We ran DFT (PBEsol) on Gd substituting for Cd in CdSe (Fm-3m) (1 in 16) and found that its a is 5.652 Å, its mean dopant-site bond length (CN = 6) is 2.863 Å and its ΔV_atom/V_atom is 1.283 %. When CsRbTeF6 (P3) is calculated with hybrid DFT (HSE06), the a is 6.750 Å and the lattice parameter c is 4.504 Å.